Formula & Space group & Case & experiment & Theory & Remark & Result \\
\hline
AlN₃Ti₂V₂ & P6₃/mmc & - & - & r²SCAN & - & rigidity modulus 153 GPa; Young's modulus E 370 GPa \\
BaCo₂N₂ & I4/mcm & - & - & a learned potential, harmonic, on a structure that the potential relaxed and DFT didn't & - & MLIP-predicted lowest ω_opt(Γ) (< 0 if imaginary) 67 1/cm; highest Γ-point phonon frequency without LO-TO splitting (machine-learning potential) 906 1/cm; lowest vibrational wavenumber among modes that double the unit cell (machine-learned force field, negative when imaginary) 37 1/cm; wavenumber of the largest imaginary mode from a machine-learned force field (written as negative, 0 if absent) 0 1/cm; MLIP maximum phonon frequency 906 1/cm; average phonon frequency from a machine-learning interatomic potential 319 1/cm \\
α-calcium pentafluoroaluminate & C2/c & - & - & r²SCAN & - & lattice thermal conductivity along the a axis at 300 K from the Boltzmann transport equation with r2SCAN 5.19 W/mK; b-axis lattice thermal conductivity at 300 K from the Boltzmann transport equation with r2SCAN 3.29 W/mK; c-axis lattice thermal conductivity at 300 K from the Boltzmann transport equation with r2SCAN 5.71 W/mK; phonon mean-free-path at a normalised accumulated thermal conductivity of 0.5 at 300 K (Peierls–Boltzmann equation, r²SCAN) 7.4 nm; directionally averaged lattice thermal conductivity κl at 300 K for a monoisotopic composition (Peierls–Boltzmann equation, r2SCAN) 4.69 W/mK; four-phonon scattering fraction for heat-carrying modes at 300 K from the Boltzmann transport equation with r2SCAN 23.1 % \\
Ni₃Si₄ & R3̄m & - & - & r²SCAN & - & current spin polarization P (majority minus minority) 0.00 %; minimum directional plasma frequency 4.73 eV; largest principal plasma frequency 7.43 eV; ρλ figure of merit 9.6 10⁻¹⁶ Ω m²; ρλ figure of merit along the optimum axis 7.8 10⁻¹⁶ Ω m²; highest ρλ among the transport axes 18.4 10⁻¹⁶ Ω m² \\
graphite (C) & P63/mmc & - & bulk modulus = 33.8 GPa (graphite, 298 K, X-ray compression) & r²SCAN+rVV10 & - & bulk modulus K 165 GPa \\
Ni₃Si₂Sr₂ & Pmma & - & - & anisotropic Eliashberg theory in r²SCAN & - & Tc (anisotropic Eliashberg, r2SCAN, any SOC correction included) 1.5 K \\
Ag₃O₄Sb & C222₁ & - & - & r²SCAN & - & ΔEf -0.77 eV atom⁻¹ \\
CGa₂Ta₄ & Pbam & - & - & r²SCAN & - & smallest principal value of the phonon-limited resistivity tensor at 300 K 21.54 micro-ohm cm \\
ordered AgIn₀.₅Ga₀.₅Te₂ & I4̄ & - & - & Boltzmann equation in r²SCAN+rVV10 & - & coherence fraction κC/(κP + κC) at 300 K from r2SCAN BTE calculations 5.55 %; ratio of κL in the most conductive direction to that in the least conductive at 300 K (Boltzmann transport, r²SCAN) 1.06; lowest directional κL at 300 K (r2SCAN, phonon BTE) 1.42 W/mK; mean relative phonon linewidth at 300 K (BTE, r2SCAN) 4.23 %; average lattice thermal conductivity at 300 K (r2SCAN+rVV10) 1.47 W/mK \\
O₇STe₂ & Pmn2₁ & - & - & HSE & - & computed minimum direct energy gap 5.01 eV; bandgap calculated with spin–orbit coupling (SOC) 4.77 eV \\
chalcopyrite ZnSnP2 & I-42d & - & - & r²SCAN+rVV10 & - & lattice contribution to the thermal conductivity at 300 K, maximized over direction (Boltzmann equation, r2SCAN functional) 41.13 W/mK; increase in lattice thermal conductivity on isotopic purification at 300 K (dispersion-corrected r2SCAN) 15.21 % \\
Ca₃Si₂O₇ (tricalcium disilicate) & Ima2 & - & density = 2.99 g/cm³ (kilchoanite, orthorhombic, natural mineral) & r²SCAN & - & ρ 3.00 g/cc; E_compound − E_competing phases 1 meV/atom; cohesive energy Ec 6.26 eV atom⁻¹ \\
cobalt chromite spinel & - & - & linear thermal expansion coefficient = 7.5 10⁻⁶/K (spinel, mean value) & r²SCAN+U, quasi-harmonic to first order & - & average linear thermal expansion coefficient at 300 K (r2SCAN+U) 5.0 10⁻⁶/K; mean αL (r²SCAN+U, 300–1000 K) 6.6 10⁻⁶/K; Grüneisen γ (r²SCAN+U, 300 K) 1.02; (∂p/∂T)_V (300 K, r2SCAN+U) 2.91 MPa/K \\
KCuTe2 & P4/nmm & - & - & r²SCAN & - & cell volume per atom 29.6 Å³/atom \\
NiSeO₄ (nickel selenate) & Cmcm & temperature: 300, mass of: Se, mass: 32.1 & - & Boltzmann equation in r²SCAN+U, with Se's mass set to 32.1 & without scattering by spins & average lattice thermal conductivity at 300 K (BTE, r2SCAN+U) with the atomic mass of one element changed 11.08 W/mK; phonon thermal conductivity κph in the best heat-conducting direction at 300 K with the mass of one atomic species altered (Boltzmann transport, r2SCAN with a Hubbard U correction) 14.05 W/mK; lattice thermal conductivity along the least conductive direction at 300 K (BTE, r2SCAN+U, atomic mass of one element modified) 9.22 W/mK; ratio of κph in the most conductive direction to that in the least conductive at 300 K with one element assigned a different mass (BTE, r2SCAN with Hubbard U) 1.52; mean lattice thermal conductivity κl at 300 K with all elements monoisotopic and one assigned a different mass (Boltzmann transport, r2SCAN with a Hubbard U) 11.27 W/mK; κL along a at 300 K (r2SCAN+U BTE, one element's mass changed) 14.05 W/mK \\
YAG garnet & - & (100) surface plane & - & r²SCAN & may be polar & surface energy γ 2.56 J/m² \\
Sr4Zr3O10 & Pbca & - & - & HSE & - & cell volume per atom 14.4 Å³/atom \\
double perovskite Ca₂O₆SbSc & - & - & - & r²SCAN & without LO-TO splitting & highest phonon wavenumber at q = 0 (without LO–TO splitting) 750 1/cm \\
LaOSe & Cmce & - & - & r²SCAN with independent particles and HSE06's gap & - & variation of the optical absorption onset with polarisation 1.38 eV; independent-particle electronic dielectric constant 6.56; maximum theoretical power conversion efficiency (PCE) of a solar absorber layer 500 nm thick 7.7 %; α(589 nm) 0.00 per μm \\
NbNi₄ & Imma & - & - & r²SCAN & - & spectral width of the hyperbolic region 0.00 eV; chroma C* 2; L* colour parameter 85; CIELAB a* -2; b* 2; minimum plasma energy over polarizations 1.54 eV \\
HfO₅SiSr & C2/c & - & - & r²SCAN+rVV10 & - & ρ 5.88 g/cc; E_compound − E_competing phases 9 meV/atom; cohesive energy Ec 6.97 eV atom⁻¹ \\
Heusler Co₂MnTi & - & - & - & r²SCAN & - & magnetic moment 1.25 Bohr magnetons per atom \\
DyNiBi & F-43m & (210) surface, no spin & - & r²SCAN & - & surface energy γ 1.30 J/m² \\
ErZn2 & Imma & - & - & isotropic Eliashberg theory in r²SCAN & - & isotropic Migdal–Eliashberg critical temperature 0.4 K \\